Calculated properties

PBE+D3(BJ) gives a nanosheet of Sn₃GeSe₈ (space group P3̄m1, No. 164) (layer number N = 1) an electron affinity χ of 5.43 eV. DFT-r2SCAN predicts that the (0001) surface of Mn3Ir (space group P63/mmc) (8.1 Å film) (remark: doubtful: it includes the strain energy of another functional's geometry) has a γ_surf of 2.85 J/m².